Calculated properties

With transition-state theory on rev-vdW-DF2//r2SCAN+rVV10 (no better than guessing on published processes), we obtain for the initial uptake of pentakis(dimethylamido)tantalum after the inhibitor acetylacetone (enol) (100 Pa; a layer with a one-molecule gap in each cell wherever it stays) on uncovered W(110) compared with a SiOCH surrogate, methylated amorphous SiO<sub>2</sub> carrying 2.8 Si-bound CH<sub>3</sub> and 1.4 OH per nm² (under 10 Pa of precursor) (remark: this method missed its lab check on sticking probabilities; first steps on ideal surfaces, not a film's selectivity; one patch of a glass that a learned potential made; the limits are for a further step that takes 1 s or no time; the slab may have a lower form; this approach missed its lab check on selectivity; uptake on W(110) is rough) a lower limit of log10 of the uptake-rate ratio W(110)/SiOCH at 350 °C of -15.5 and an upper bound of log_10(r_W(110)/r_SiOCH), r = uptake rate, at 350 °C of -14.0.